triclinic AlGe (#2) by DFT-r2SCAN => volume 21.2 Å³/atom
tetragonal nickel germanide (#129), -4.5% equibiaxial strain in (110) by HISS (remark: without LO-TO splitting) => highest zone-center phonon 368 cm-1
trigonal In$_4$N$_2$PSb (#156), -3% equibiaxial strain in (0001) by HSEsol => mean in-plane stress, positive in tension -4.249 GPa
monoclinic KAlSe$_2$ (#5) by DFT-PBEsol => shear modulus (Hill average) 5.27 GPa, Young's modulus (Hill average) 14.13 GPa, highest zone-centre vibration of the computed cell 441.6 cm⁻¹, Poisson's ratio (Hill average) 0.340, longitudinal speed of sound in a polycrystal 2.802 km/s, transverse speed of sound in a polycrystal 1.378 km/s